DFT-r2SCAN run on CsPO2H2 (Pnma), N_P center, 1 in 8 finished: ΔE_sub = 5.21 eV